Calculated properties

- α-cristobalite SiO2(101) surface with 4.9 single silanols/nm², etch step (*O)SiF(CH3)2 + HCl(g) → *OH + SiClF(CH3)2(g) (HCl breaking the last Si-O back bond), lateral cell size: 1.63 nm²: rev-vdW-DF2//r²SCAN+rVV10 (remark: r2SCAN+rVV10 missed its lab check on barriers) ΔE‡ relative to the adsorbed reactants 1.14 eV, transition state energy ETS referenced to the free reactants 0.77 eV, backward activation energy Ea,b (adsorbed products as reference) 0.83 eV
- H/Ge(111) at a coverage of one H on every top-layer Ge atom, etch step (*Ge)GeH2Cl + HF(g) + H2O(g) → *GeH + GeH2ClF(g) + H2O(g) (HF breaking the last Ge-Ge back bond, with H2O as the proton's relay), lateral cell size: 1.25 nm²: r²SCAN+rVV10 (remark: this method missed its lab check on barriers; a barrierless path may exist) ΔE‡ relative to the adsorbed reactants 1.54 eV, transition state energy ETS referenced to the free reactants 0.71 eV, backward activation energy Ea,b (adsorbed products as reference) 1.15 eV
- β-Si3N4(0001) with 6.0 F and 6.0 NH per nm², etch step (*N)SiF3 + HF(g) → *NH + SiF4(g) (HF breaking the last Si-N back bond; once the site has reacted with 2 HF), 1.50 nm² cell: HSE06-D3(BJ)//r²SCAN+rVV10 with a CCSD(T) cluster correction (remark: r2SCAN+rVV10 missed its lab check on barriers) ΔE‡ relative to the adsorbed reactants 1.37 eV, transition state energy ETS referenced to the free reactants 1.09 eV, backward activation energy Ea,b (adsorbed products as reference) 2.13 eV